Formula & Space group & System & Functional & Remark & Conduction-band effective mass [mₑ] \\
\hline
SbGa$_{3}$Se$_{4}$Te$_{2}$ & Cm & - & DFT (r2SCAN) & doubtful: the differences between the cells may be largely numerical noise or rounding & 0.57 \\
carbon dioxide phase I & - & under an applied pressure of 1.5 GPa & DFT-LDA & - & 0.75 \\
Na$_{2}$CdZnF$_{6}$ & Fm$\bar{3}$m & - & HLE16 & - & 0.59 \\
Ge$_{2}$N$_{2}$O & Cmc2$_{1}$ & - & DFT (PBEsol) & - & 0.32 \\
CdBi$_{2}$S$_{4}$ & R$\bar{3}$m & uniaxial strain ε = -0.75% along [1$\bar{1}$00] & r2SCAN+D3(BJ) & - & 0.24 \\
CaGaAlSe$_{3}$Te & P1 & - & DFT (PBEsol) & - & 0.30 \\
In5AlP5As & P3m1 & on the lattice of Ga5AlP5As & DFT (PBEsol) & - & 0.36 \\
Sr$_{2}$SiS$_{4}$ & Ama2 & - & DFT (PBEsol) & doubtful & 0.63 \\
SnPtSSe$_{3}$ & Cm & - & LMBJ & - & 0.57 \\
FrLiHgSe$_{2}$ & I$\bar{4}$m2 & - & DFT (r2SCAN) & - & 0.15 \\
LiSnNO & Pmmn & - & r2SCAN-L & - & 0.26 \\
wolframite-type GaTaO4 & P2/c & - & DFT (PBEsol) & - & 0.91 \\